At the r²SCAN level, Sr₂AuZn₄Ge₃ (space group No. 115) shows a field gradient Vzz (Sr) of -2.43 ×10²¹ V/m², a field gradient's asymmetry (Sr) of 0.58, a quadrupole coupling size (Sr) of 17.9 MHz and a highest NQR line (Sr) of 2.91 MHz.